Calculated properties

compound; symmetry; system; method; energy cost of the most favourable interchange of one barium atom and one scandium atom [eV]
BaCuScS3; Cmcm, #63; elements: Ba and Sc; r²SCAN; 3.72